Calculated properties

* CaF2-type iron disilicide: r2SCAN maximum local magnetic moment 0.93 μB, μ0M 0.00 T, unsigned degree of spin polarisation at EF 0.00 %, energy advantage of parallel spin alignment over the best alternative arrangement -14 meV per magnetic atom
* Li2InAlTe4 (100) (I-4): r2SCAN+rVV10 surface energy σ 0.56 J/m^2